Calculated properties

Hf₂Fe₂Cu (C2/c, monoclinic)
functional: PET-OMat-S (machine-learned potential)
E_f: -0.14 eV/atom